First-principles data

We ran DD-RSH-CAM on a N-on-S substitution (N_{S}) in CdI2-type hafnium disulfide (remark: a lower state may be missing; a charge may not be stable; this method missed its lab check) and found that its transition level above valence band (+1/-1) is 0.08 eV and its transition level below conduction band (+1/-1) is 1.97 eV.
We ran PBEsol on SrTiO3 in the perovskite structure with 1 La and 1 Al substituting for Sr and Ti, respectively, per 4 f.u. (lowest arrangement found, (111) film at +2% biaxial strain, space group P1) (remark: not checked against measurements; for one orientation of the dopants) and found that its strain energy relative to the stress-free cell is 48.8 meV per formula unit and its mean in-plane stress (positive if tensile) is 6.7 GPa.
We ran rev-vdW-DF2 on the N(CH3)2 adsorbate on a tetragonal MoSi2(112) slab with Si termination and a pre-existing Si adlayer of 14.5 atoms/nm² (1.65 nm² cell) (remark: this method missed its lab check on clean surfaces; the surface itself rearranges; the search may have missed a lower arrangement of the layer; the clean surface's cell may differ in width) and found that its change in adsorption energy from the clean surface (positive if weaker) is -0.01 eV.
We ran LAK with a full core hole on r²SCAN geometries on the O atom (of those within 4 Å) whose 1s level changes most at an O vacancy (charge 0) in reduced-density amorphous InGaZnO4 (ρ = 4.75 g cm⁻³) (remark: such values missed their lab check; a learned potential made the glass; some sites aren't minima in HSE06; some sites include a lasting rearrangement of the glass) and found that its onset of the O K-edge absorption (where the cross-section reaches 0.25 Mb, with 1 eV broadening, calibrated to ZnO's measured peak, mean over 15 sites) is 531.46 eV, its onset of the O K-edge absorption (where the cross-section reaches 0.25 Mb, with 1 eV broadening, calibrated to ZnO's measured peak, lowest of 15 sites) is 530.70 eV, its onset of the O K-edge absorption (where the cross-section reaches 0.25 Mb, with 1 eV broadening, calibrated to ZnO's measured peak, highest of 15 sites) is 531.93 eV, its scatter (1σ) of the onset of the O K-edge absorption (over 15 sites) is 0.35 eV, its onset of the O K-edge absorption (where the cross-section reaches 0.25 Mb, with 1 eV broadening, calibrated to ZnO's measured peak, mean over the 3 sites where it's bonded to 2 In and 1 Ga) is 531.61 eV and its onset of the O K-edge absorption (where the cross-section reaches 0.25 Mb, with 1 eV broadening, calibrated to ZnO's measured peak, mean over the 4 sites where it's bonded to 1 In, 1 Ga and 1 Zn) is 531.17 eV.
When GaMe3 adsorbed on Ru(0001), with a quarter layer of O in hcp hollows (2×2) (coverage 0.99 per nm², reacted: split into GaCH3 (on Ru) and 2 × CH3 (on Ru), 2 Ga-C bonds opened) is calculated with rev-vdW-DF2 (remark: not checked against measurements; other products may be lower), the reactive adsorption energy from the gas (negative if exothermic) is -2.21 eV.
We ran r²SCAN+rVV10 on a Zn-on-Mo substitution (Zn_{Mo}) in rhombohedral molybdenum disulphide and found that its Bader charge of the Zn atom (defect charge 0) is 0.97 e, its Bader charge of the Zn atom (defect charge -1) is 0.97 e and its Bader charge of the Zn atom (defect charge -2) is 0.97 e.
We ran HSE06 on interstitial O in amorphous In-Ga-Zn oxide (In:Ga:Zn = 4:2:3) (at a site where it rests at charge 0 as a peroxide ion, with O bonded to Zn at 1.91 Å, Zn at 2.05 Å, and O bonded to In at 2.13 Å, In at 2.28 Å, In at 2.52 Å) (remark: a learned potential made the glass; not checked against measurements, and a related check on crystals missed; a single hole may be bound too weakly; one site in one model) and found that its effective correlation energy U is -1.54 eV.
When an O atom (bonded to C, and to Ir of the surface; accepting an H bond from O) of intact adsorbed acetylacetone (enol) on clean Ir(111) (coverage 0.98 per nm²) is calculated with PBEsol ΔSCF on r²SCAN+rVV10 geometries (remark: not checked against measurements), the core-level O 1s binding-energy shift (relative to O bonded to C in gaseous Hacac, after adding the adsorbate-free surface's work function) is -1.11 eV.
We ran HSE06 on a Si dangling bond (backed by two Si and one O) near the interface of HfO2/nitrided SiO2 on Si(001) (0.4 Å into the Si from interface 4, the lower (001) face of Si against SiO2) (remark: one site in one model; this method failed its lab check) and found that its vertical level above valence band of Si (charge -1 to 0) is 0.52 eV, its relaxation energy after the vertical transition (charge -1 to 0) is 0.57 eV and its mass-weighted displacement ΔQ between the charge states (0/-1) is 3.2 amu^½ Å.
We ran r²SCAN+rVV10 on the reaction Mg* + 2 Cl* + 2 HBr(g) → Mg vacancy + MgBr2(g) + 2 HCl(g) at a top Mg atom (originally bonded to 5 Cl) on (10-14) MgCl2 (1.56 nm² cell) (remark: this method missed its lab check on which materials etch) and found that its overall reaction energy per atom removed is 3.20 eV.
When a C atom (bonded to H and 2 C; C-C 1.35 to 1.46 Å; the lower in binding energy of 2 such) of gaseous 1-ethylcyclopentadiene (EtCpH) (isolated molecule) is calculated with RPBE ΔSCF on r²SCAN+rVV10 geometries, the core-level C 1s binding energy (from the vacuum level, calibrated to one measured line) is 289.76 eV and the core-level C 1s binding-energy shift (relative to C bonded to 4 H in gaseous CH4) is -1.08 eV.
We ran LAK on r²SCAN geometries on a Ga atom (neighbours O at 1.87, 1.94 and 1.94 Å; H at 1.59 Å; nearest metal Zn at 2.81 Å; 1.59 Å from the defect) at interstitial H (charge -1; as H on metal; nearest metals Ga at 1.6 Å, Ga at 2.3 Å, Zn at 2.6 Å, Zn at 3.1 Å and Zn at 3.3 Å) in In-Ga-Zn oxide (amorphous, 1:3:6 metal atomic ratio) (remark: such values missed their lab check; a learned potential made the glass; usually not the lowest form at this charge) and found that its quadrupole coupling C_Q of ⁷¹Ga is 22.1 MHz and its field-gradient asymmetry η is 0.14.
We ran PBEsol on polar orthorhombic (Pca21) ZrO2 with Gd on 12.5% of the cation sites and compensating vacancies on 3.12% of the O sites ((111) film at 0% biaxial strain, one quasi-random Zr28Gd4O62 cell) (remark: not checked against measurements; a more distorted form of the stress-free polar phase is lower; 4f levels left out) and found that its computed band gap (counting any defect levels) is 3.5 eV.
We ran r2SCAN on a Ga atom (bonded to 4 O; 3.02 Å from the defect) at interstitial H (charge -1; as H on metal; nearest metals Ga at 1.6 Å, In at 1.9 Å, Ga at 2.7 Å, In at 2.9 Å and Ga at 3.0 Å) in amorphous In-Ga oxide (In:Ga = 1:1) (remark: not checked against measurements; a learned potential made the glass; usually not the lowest form at this charge; without the cell's charged background, about 0.2 eV higher per unit of positive charge; with the core hole its sign may differ) and found that its initial-state Ga 1s binding-energy shift (relative to its element's mean in the defect-free film) is 0.02 eV and its initial-state Ga 1s binding-energy shift (relative to the same atom without the defect) is 0.05 eV.
When the gas-phase ion-pair formation e⁻ + ZnMe(NMe2) → Zn(NMe2)⁺ + CH3⁻ + e⁻ is calculated with ωB97M-V//ωB97X-D3(BJ) (remark: not checked against measurements), the thermochemical threshold energy at 0 K is 10.49 eV.
We ran r2SCAN on an O atom (bonded to 1 Ga and 3 Zn; 3.44 Å from the defect) at interstitial H (charge -1; as a hydroxyl; nearest metals Ga at 2.2 Å, Ga at 2.4 Å, Zn at 2.4 Å, Zn at 2.6 Å and Zn at 2.7 Å) in amorphous Ga-Zn oxide (Ga:Zn = 1:1) (remark: such values missed their lab check; a learned potential made the glass; metals trap two of the electrons, and in HSE06 such forms are almost never as stable as charge +1; includes a lasting rearrangement of the glass; the sign means little, as η is near 1) and found that its quadrupole coupling C_Q of ¹⁷O is 2.24 MHz and its field-gradient asymmetry η is 0.96.
When the reaction SiMe2(nBu)(NMe2) → SiMe2(nBu)* + NMe2* (SiMe2(nBu)(NMe2) = butyl(dimethylamino)dimethylsilane) on clean W(110) (1.13 nm² cell) is calculated with optB88-vdW//r²SCAN+rVV10 (remark: r2SCAN+rVV10 missed its lab check on barriers; a lower path may exist; crowded by its periodic images), the activation barrier (from the adsorbed state) is 0.83 eV and the transition-state energy (relative to the separated reactants) is -0.66 eV.
We ran PBE0-D3(BJ)//ωB97X-D3(BJ) on the gas-phase ion-pair formation e⁻ + MoCpMe → MoCp⁺ + CH3⁻ + e⁻ (remark: not checked against measurements) and found that its thermochemical threshold energy at 0 K is 8.85 eV.
We ran PBEsol on adsorbed atomic S on the (100) surface of Cu [Fm-3m] (unreconstructed, with the step along [011], on the vicinal (9 -1 1) surface with terraces 11.4 Å wide, one S per 7.6 Å of step, with S in the terrace's middle, bonded to 4 Cu of the terrace) and found that its height above the unrelaxed terrace is 1.35 Å and its shortest S-Cu distance is 2.25 Å.
When an N atom (bonded to 2 C and Hf) of intact adsorbed Hf(NEtMe)4 on CoSi2(111) (bare, Si-Co-Si termination) (coverage 0.91 per nm²) is calculated with PBEsol ΔSCF on r²SCAN+rVV10 geometries (remark: its lab check passed, but had no case like this; the hole is probably overscreened in this small cell), the core-level N 1s binding energy (from the Fermi level, calibrated to one measured line) is 398.28 eV.
We ran B3LYP-D4/C-PCM on the second transition state in the aqueous cleavage of the Al-N bond of [Al(OH)3-NH2]⁻ (a cluster model of AlN in an alkali) by HCl (3 further explicit waters, etchant at 1 mol/L, its parts already together, a path on which the metal first binds the new group; at this point: Al-N breaks) and found that its Al-N distance (bond to the leaving group) is 2.790 Å and its magnitude of the imaginary frequency is 126 cm-1.
We ran transition-state theory on r²SCAN+rVV10 on the reaction O-H* + Ru(chd)(CO)3 → O-Ru(CO)3(chd·H)* (Ru(chd)(CO)3 = tricarbonyl(1,3-cyclohexadiene)ruthenium) on a-MoO3 with 4.1 OH/nm² (Mo native oxide model) (1.46 nm² cell, gas at 10 Pa) (remark: this method missed its lab check on sticking probabilities; one patch of a glass that a learned potential made; with estimated vibrations) and found that its log10 of the reverse rate constant in s⁻¹ (250 °C) is 2.9.
We ran r²SCAN + SOC on hexagonal SnPdLu [#189] (r2SCAN structure) and found that its product ρλ of resistivity and mean free path (constant mean free path, along a) is 44.8 ×10⁻¹⁶ Ω m², its product ρλ of resistivity and mean free path (constant mean free path, along c) is 11.2 ×10⁻¹⁶ Ω m² and its product ρλ of resistivity and mean free path (constant mean free path, from the conductivity's mean over directions) is 22.3 ×10⁻¹⁶ Ω m².
When a vacancy on the O sublattice adjacent to a F-on-O substitution (V_{O}–F_{O}) in alpha-aluminum oxide (charge 0, spin 1/2, about C1 symmetry, nucleus: O with 4 Al at 1.84 to 1.98 Å, 3.79 Å from the atom with the most spin) is calculated with HSE06, the isotropic ¹⁷O hyperfine coupling a is -31.6 MHz, the axial ¹⁷O hyperfine coupling b (A∥ = a + 2b) is -2.76 MHz, the quadrupole coupling eQVzz/h of ¹⁷O is 2.44 MHz, the field-gradient asymmetry η is 0.51, the net spin on the atom (in its Voronoi cell) is 0.021 electrons and the net s spin on the atom (in its PAW sphere) is 0.003 electrons.
When an H atom (neighbours Ga at 1.55 Å (which has 3 O); nearest O at 2.28 and 2.62 Å) at interstitial H (charge -1; as H on metal; nearest metals Ga at 1.6 Å, Ga at 2.4 Å, Ga at 2.6 Å, Ga at 2.9 Å and Ga at 2.9 Å) in amorphous Ga2O3 is calculated with r2SCAN (remark: such values missed their lab check, which had only other elements; a learned potential made the glass; the structure isn't a minimum in HSE06; usually not the lowest form at this charge), the quadrupole coupling C_Q of ²H is 0.078 MHz and the field-gradient asymmetry η is 0.09.
When tetragonal Pt8Ti [#139] is calculated with PBEsol (remark: not checked against measurements), the squared Drude plasma energy (along a) is 33.7 eV² and the squared Drude plasma energy (along c) is 38.4 eV².
We ran r²SCAN-D4//ωB97X-D3(BJ) on the gas-phase dissociative electron attachment e⁻ + CF3COF → CF2CFO + F⁻ (parent molecule: trifluoroacetyl fluoride) (remark: not checked against measurements) and found that its thermochemical threshold energy at 0 K is 1.43 eV.
We ran r²SCAN + Landauer transport on an interstitial O atom at the 48.9° asymmetric Σ51 grain boundary (1 -4 0)/(-10 -2 7) of bcc Mo (site ranked 23 of 121 from the most stable by a learned potential, 0.81 solute atoms per nm²) (remark: this method missed its lab check on pure metals' clean boundaries) and found that its specific resistance added to the clean boundary's is 0.023 fΩ m², its specific resistance is 1.04 fΩ m², its mean electron reflection probability (incident from the (1 -4 0) grain) is 56.9 %, its mean electron reflection probability (incident from the (-10 -2 7) grain) is 54.7 % and its Landauer conductance per area is 0.5359 ×10¹⁵ S/m².
When the oxygen vacancy near the interface between amorphous Al2O3 and ZnO(11-20) (0.5 Å into the amorphous Al2O3 from interface 1, total charge +2, reaction: H in the O vacancy + H on a nearby anion → the vacancy + H2) is calculated with HSE06 + transition-state theory with a kT/h prefactor (remark: one path at one site in one model; the products have a lower arrangement; not checked against measurements), the log10 of the zero-point-corrected reverse rate per second (at 125 °C) is 9.9 and the log10 of the zero-point-corrected reverse rate per second (at 400 °C) is 11.4.
We ran PBEsol on HSE06 geometries on a vacancy on the N sublattice (V_{N}) in wurtzite aluminum nitride [#186] (charge -2, spin 1/2, about Cs symmetry, nucleus: N with 4 Al at 1.87 to 2.02 Å, 2.02 Å from the atom with the most spin, mean of 2 alike) and found that its isotropic ¹⁴N hyperfine coupling a is 15.4 MHz, its axial ¹⁴N hyperfine coupling b (A∥ = a + 2b) is 1.22 MHz and its net spin on the atom (in its Voronoi cell) is 0.031 electrons.
When a free-standing (101) film of 12 cation layers cut from monoclinic (P21/c) HfO2 (bare) is calculated with LDA on r²SCAN+rVV10 geometries (remark: not checked against measurements), the surface energy (mean of both faces) is 2.0 J/m2, the energy relative to the bulk monoclinic (P21/c) phase is 427.1 meV per cation and the magnitude of the difference between its faces' vacuum levels is 0.01 eV.
When Be on Al's site at the intrinsic stacking fault on (111) in AlAs [F-43m] (charge -1) is calculated with r2SCAN, the Bader charge of Be (on the site nearest the fault plane) is 1.58 e, the distance from Be to its nearest atom (on the site nearest the fault plane) is 2.31 Å, the Bader charge of Be (far from the fault) is 1.58 e and the distance from Be to its nearest atom (far from the fault) is 2.308 Å.